DFT results

At the DFT (r2SCAN) level, calcium palladium fluoride (CaPdF5) (space group C2/c) shows an electron density-of-states effective mass of 3.5 mₑ, a 300 K effective density of conduction-band states N_C of 1.7e+20 cm⁻³, an energy offset of the next same-spin conduction band of 0.25 eV, an effective mass of holes of 1.4 mₑ, a hole DOS effective mass of 5.1 mₑ and an effective density of states in the valence band at room temperature of 2.9e+20 cm⁻³.

At the DFT (r2SCAN) level, V8Cr2Ir intermetallic (space group C2/m) shows a mean atomic volume of 12.9 Å³/atom.

At the DFT (r2SCAN) level, hafnium niobium carbide (Hf4NbC4) (space group I4/m) shows a magnitude of C_Q(Nb) of 158 MHz, a position of the highest-frequency peak in the niobium NQR spectrum of 26.4 MHz, a zz component of the C electric-field-gradient tensor in its principal axis system of -0.93 ×10²¹ V/m² and an EFG asymmetry parameter η at the C site of 0.17.

At the r2SCAN+U level, Sr2FeGe2O7 (space group P21212) shows an electron effective mass m_e* along the b direction of 0.44 mₑ, an electron effective mass along c of 0.45 mₑ and an electron effective mass along [100] of 0.45 mₑ.

At the DFT (r2SCAN) level, AcCu2Al intermetallic (space group R-3m) shows an Al 3p electron count per atom (filled states) of 2.6 and an occupied Al 3p band centre relative to E_F of -2.68 eV.

At the r2SCAN+rVV10 level, Sc4Bi3 intermetallic (space group I-43d) shows a Sc 3d electron count per atom (filled states) of 1.9, an occupied Sc 3d band centre relative to E_F of -1.94 eV, a Bi 6s electron count per atom (filled states) of 1.7, an occupied Bi 6s band centre relative to E_F of -11.58 eV, a Bi 6p electron count per atom (filled states) of 4.0 and an occupied Bi 6p band centre relative to E_F of -3.18 eV.

According to DFT (r2SCAN), InSI (space group Pmmn) has a r2SCAN-calculated gap in the absence of spin-orbit effects of 1.76 eV.

According to r2SCAN shifted to the HSE06 gap+SOC, PoCl6F2 (space group P-1) has a refractive index at 589 nm for light polarized at 4° to a of 1.80, a principal index of refraction at λ = 589 nm with vibration direction 37° from c of 2.49 and a RI at 589 nm (vibration direction 50° from b) of 2.69.

According to DFT (r2SCAN), ordered Hf0.125Ti0.875N (space group Fm-3m) has a Drude plasma frequency of 6.84 eV, a Fermi velocity v_F (rms) of 6.54 ×10⁵ m/s and a resistivity–mean free path product (ρλ) of 7.15 ×10⁻¹⁶ Ω m².

According to DFT (r2SCAN), Co2Ni5Pd2 intermetallic (space group C2/m) has an average Bader charge of Co of 0.29 e, an average Bader charge of Ni of 0.04 e and an average Bader charge of Pd of -0.40 e.

According to r2SCAN+rVV10, Se3S2 (space group Cc) has an electron mass in a direction 8° away from the perpendicular to the b–c plane of 0.50 mₑ, an effective mass of electrons at an angle of 8° to the crystallographic c axis of 2.0 mₑ and an electron effective mass m_e* along the b direction of 4.5 mₑ.

At the hybrid DFT (HSE06) level, lead zinc oxide (PbZnO2) (space group Pmn2_1) shows a calculated smallest direct band-gap energy E_g,dir of 3.54 eV, a calculated E_g^SOC of 3.32 eV and a calculated minimum direct band gap with spin-orbit coupling of 3.37 eV.